HISS gives the (110) surface of tetragonal Ba2 Cd1 (space group I4/mmm) (14.8 Å slab) (remark: doubtful: it includes the strain energy of another functional's geometry) a surface energy of 0.4 J/m2.
r²SCAN predicts that the (010) surface of monoclinic Pb3 S1 Se1 Te1 (space group P2_1/m) (8.7 Å slab) has a surface energy of 0.3 J/m2.
vdW-DF3-opt1 gives the (11-20) surface of Hf2TiSiC4 (space group P3m1) (6.8 Å film) (remark: doubtful: it includes the strain energy of another functional's geometry) a surface energy of 1.8 J/m2.
HISS predicts that the (110) surface of orthorhombic B2 Co1 Fe2 Pt1 (space group Fmm2) (7.4 Å slab) (remark: doubtful: it includes the strain energy of another functional's geometry) has a surface energy of 1.7 J/m2.
WC predicts that the (100) surface of tetragonal Ga3 V1 (space group I4/mmm) (7.4 Å slab) (remark: doubtful: it includes the strain energy of another functional's geometry) has a surface energy of 1.6 J/m2.
PBEsol gives the (010) surface of orthorhombic Al2 Mo1 Ti1 (space group Imm2) (12.6 Å slab) a surface energy of 2.0 J/m2.
PBEsol predicts that the (010) surface of monoclinic Cd1 S2 Se2 Zn3 (space group Cm) (7.9 Å slab) has a surface energy of 0.4 J/m2.
r²SCAN predicts that the (101) surface of tetragonal Ag1 Cu1 Ga4 (space group P4/mmm) (13.7 Å slab) (remark: doubtful: the cells may differ in a second way, such as a distortion that only some of them made, so their differences needn't come from the stated change) has a surface energy of 0.8 J/m2.
HSE06 gives the (100) surface of HgZnSe2 (space group Pna21) (10.7 Å film) a surface energy of 0.2 J/m2.
HSE06 gives the (110) surface of InGaSb2 (space group Pmc21) (15.4 Å film) (remark: doubtful: it includes the strain energy of another functional's geometry) a surface energy of 0.4 J/m2.
HSE06 predicts that the (11-20) surface of rhombohedral Ag3 Ni3 Sn2 (space group R-3m) (6.5 Å slab) (remark: doubtful: it includes the strain energy of another functional's geometry) has a surface energy of 1.0 J/m2.
r²SCAN+rVV10 predicts that the (11-20) surface of trigonal Au1 Ni2 Sn2 (space group P3m1) (6.4 Å slab) has a surface energy of 1.3 J/m2.